First-principles data

When the N_O defect in a-In-Ga-Zn-O with a cation ratio of In:Ga:Zn = 2:1:3 (O site with initial bond lengths O–In = 2.10, 2.10, 2.26 Å and O–Zn = 2.17 Å) is calculated with HSE06 hybrid DFT (remark: a learned potential made the glass; not checked against measurements, and a related check on crystals missed; a single hole may be bound too weakly; one site in one model), the transition level below conduction band (+1/0) is 0.50 eV, the transition level below conduction band (0/-1) is 0.48 eV, the transition level above valence band (+1/0) is 1.75 eV and the transition level above valence band (0/-1) is 1.78 eV.
We ran r²SCAN-D4/SMD//B3LYP-D4 on Si–O bond cleavage in Si(OH)2F-OSiH3 (a cluster model of SiO2) by OH⁻ in aqueous solution (2 additional explicit water molecules, 1 M etchant, associative mechanism) (remark: this method missed its lab check) and found that its Gibbs energy barrier at 25 °C (largest rise from the reactants or any minimum reached first) is 52.6 kJ/mol and its log10 of the Eyring rate per bond in s⁻¹ (25 °C, 1 mol/L of etchant) is 3.6.
We ran r²SCAN + Boltzmann transport with a constant mean free path on PdCu4 (P42/m) (after r2SCAN structural relaxation) (remark: this method missed its lab check; the bands' parts of the mean Hall coefficient nearly cancel, so unequal scattering could change even its sign) and found that its ordinary weak-field Hall coefficient at 295 K (negative if electron-like) (field along a) is -1.29 ×10⁻¹⁰ m³/C, its ordinary weak-field Hall coefficient at 295 K (negative if electron-like) (field along c) is 1.89 ×10⁻¹⁰ m³/C and its ordinary weak-field Hall coefficient at 295 K (negative if electron-like) (averaged over directions) is -0.233 ×10⁻¹⁰ m³/C.
We ran harmonic transition-state theory on rev-vdW-DF2 on the elementary step CH3NH* + * → CH3N* + H* on Ir(111) (remark: this method missed its lab check on barriers) and found that its log10 of the forward rate constant in s⁻¹ (200 °C) is 5.1, its log10 of the forward rate constant in s⁻¹ (300 °C) is 6.6, its log10 of the forward rate constant in s⁻¹ (400 °C) is 7.6 and its log10 of the backward rate constant in s⁻¹ (300 °C, per site at unit coverages) is 1.3.
We ran ωB97X-D3(BJ) on gaseous La(NH2)2 (name: diamidolanthanum) and found that its zero-point energy is 1.294 eV, its lowest harmonic wavenumber is 106 cm-1 and its highest harmonic wavenumber is 3594 cm-1.
When the reaction Al* + 3 F* + 2 Al(CH3)3(g) → Al vacancy + 3 AlF(CH3)2(g) at a top Al atom (originally bonded to 5 F) on α-AlF3(11-20) (1.39 nm² cell) is calculated with r²SCAN+rVV10 (remark: this method missed its lab check on which materials etch), the overall reaction energy per atom removed is 3.74 eV.
We ran PBE0-D3(BJ)//ωB97X-D3(BJ) on gaseous HfCpH (name: (cyclopentadienyl)hydridohafnium) (remark: not checked against measurements) and found that its anion vertical detachment energy is 0.35 eV.
When gaseous Mo(cod)⁺ (quartet, cation of: (1,5-cyclooctadiene)molybdenum) is calculated with ωB97M-V//ωB97X-D3(BJ) (remark: a ground state's spin is unsure), the electronic energy of the doublet relative to the quartet is 0.06 eV.